DFT results

Within r2SCAN, In3AlP4 [P-43m] is found to have a crystal density of 4.24 g/cc, a formation energy with respect to competing phases of 9 meV atom⁻¹ and a cohesive energy E_c of 3.51 eV atom⁻¹.